DFT results

| crystal | case | method | remark | number of valence-band holes per acceptor |
|---|---|---|---|---|
| Mg-doped GaAlAs2 (P-4m2, 6.25% of Ga sites substituted, 6.8×10²⁰ cm⁻³) | ordered-alloy model without spin-orbit coupling, periodic arrangement of neutral dopant atoms, undoped bulk r2SCAN cell dimensions | TASK on r2SCAN geometries | not checked against measurements | 1 |
| C-doped InAlP2 (P4̅m2), 1.56% C_P, 3.4×10²⁰ cm⁻³ | ordered-alloy model without spin-orbit coupling, periodic arrangement of neutral dopant atoms, undoped bulk r2SCAN cell dimensions | LAK on r2SCAN geometries | not checked against measurements | 1 |
| CdTe (F-43m) with As on 3.12% of the Te sites (4.5×10²⁰ cm⁻³) | periodic array of neutral dopants, at the undoped r2SCAN+rVV10 lattice, no spin-orbit coupling | LAK on r2SCAN geometries | not checked against measurements | 1 |
| γ-InSe (R3m) with 2 at.% of the In sublattice occupied by Cd (3.4×10^20 cm^-3) | bulk van der Waals crystal, ordered neutral dopants on the site next to 3 Se and 1 In in the layer's upper half along z, lattice fixed at undoped-host r2SCAN+rVV10 values, 3m site, without spin-orbit coupling | LAK on r2SCAN+rVV10 geometries | not checked against measurements; another form is close in energy, and other methods may prefer it | 1 |